Computed values

GGA-PBEsol predicts that Bi4 U3 Y1 in Pm-3m, no. 221 has a calculated electronic band gap of 0.00 eV.
HSE gives Ag3 Au8 (100) in C2/m, no. 12 (8.8 Å slab) a calculated electronic band gap of 0.00 eV.